DFT results

At the r2SCAN level, Zr2GaN (C2/m) shows an a-axis length of 5.648 Å, a lattice parameter b of 3.258 Å, a lattice constant c of 7.233 Å, a calculated density of 6.877 g/cc, an average nearest-neighbour interatomic distance of 2.430 Å and a mean nearest-neighbour (NN) distance of gallium for a coordination number of 12 of 3.085 Å.

According to r2SCAN, L11 PtPd (#166) has an a-axis length of 2.764 Å, a lattice constant c of 13.66 Å, a calculated density of 16.63 g/cc and an average nearest-neighbour interatomic distance of 2.764 Å.